Calculated properties

NaAgS (space group P6_3/mmc) | PBEsol | B_0 41 GPa
CuAuAl2O4 (space group P-6m2), SL with (m, n) = (1, 1) | GAM | B_0 151 GPa
RuPdNi2Si2 (space group P4mm) | HSE06 | B_0 232 GPa
Zn6Se5O (space group P31m) | PBEsol | B_0 73 GPa
AlIn6GaN8 (space group P3m1) | PBEsol | B_0 146 GPa
CaCu2GeS4 (space group I222) | PBEsol | B_0 67 GPa
Li2MoOF5 (space group Cm) | PET-OMat-S (machine-learned potential) | B_0 50 GPa
BeHg6Se5Te2 (space group R3m) | PBEsol | B_0 50 GPa
aluminum vanadate (space group Cmcm) | PBEsol | B_0 114 GPa
LaRuSn3 (space group I4mm) | PBEsol | B_0 87 GPa
YRhCuZn (space group F-43m) | HSE06 | B_0 104 GPa
antiperovskite Sc3AlC (space group Pm-3m) | PBEsol | B_0 106 GPa